Simulation summary

SevenNet-l3i5 (machine-learned potential) gives Rh4Cu3NiAl4 (Amm2) (remark: doubtful) a RhCuAl–RhNiAl mixing energy (Fmmm endmembers as reference) of 10.71 meV per atom.